Simulation summary

At the DFT-r2SCAN level, an O atom (bonded to 2 In, 1 Ga and 1 Zn; 2.72 Å from the defect) at an O vacancy (charge +2; the missing O was bonded to 1 In and 3 Zn; nearest metals Zn at 2.2 Å, In at 2.2 Å, Zn at 2.4 Å, Zn at 2.5 Å and Zn at 3.3 Å) in amorphous InGaZnO4 (remark: such values missed their lab check; a learned potential made the glass) shows a quadrupole coupling C_Q of ¹⁷O of -2.95 MHz and a field-gradient asymmetry η of 0.87.